Calculated properties

crystal & system & theory & remark & result \\
\hline
a Ti vacancy in a stack of monoclinic HfO2(010) between TiN(001) electrodes with 7.5 more O per nm² & in the electrode's outer plane at interface 1, at a site bonded to 5 N + 1 O, 9.4×10¹³ per cm² & hybrid DFT (HSE06) & one site in one model; includes another atom's leaving its site; includes a wider rearrangement of the stack; far spins add noise; a hybrid's energy for a metal is a doubtful reference; not checked against measurements & formation energy at the electrode's Fermi level (against hcp Ti) 4.07 eV \\
Sc replacing Al in the Mo(110) / a-Al$_2$O$_3$ / Mo(110) stack with 6.2 O atoms per nm² in excess & at interface 1, 2.4 Å from the electrode's outer plane, bonded to 5 O, 8.9×10¹³ per cm² & DFT (r2SCAN) & one site in one model; not checked against measurements & formation energy at the electrode's Fermi level (against hcp Sc and fcc Al) -1.32 eV \\